monoclinic HfO2 (P21/c), In on Hf's site next to Sn on Hf's site, charge 0, spin 1/2, about C1 symmetry, nucleus: Hf with 7 O at 2.03 to 2.21 Å, 2.14 Å from the atom with the most spin by HSE06 (remark: a lower, rearranged state exists; the isotropic part lacks core polarization) -> isotropic hyperfine coupling constant of ¹⁷⁷Hf -18.7 MHz, dipolar ¹⁷⁷Hf hyperfine coupling constant T (A∥ = a_iso + 2T) -0.78 MHz